Computed values

When decohesion at a (0001) layer of cadmium atoms substituting for cobalt in Co (P6<sub>3</sub>/mmc, hexagonal) (cadmium sheet concentration 4.78/nm², equivalent to 1 in every 4 primitive planar cells, neutral supercell, split at an interlayer distance of 1.98 Å) is calculated with r²SCAN on rescaled PBEsol geometries (remark: the same calculation in PBEsol missed its lab check), the relaxed ΔW<sub>sep</sub> per Cd atom (bulk-to-surface E<sub>seg</sub>, negative if embrittling) is -2.11 eV and the relative shift of the relaxed separation work from the pure-crystal value is -36.5 %.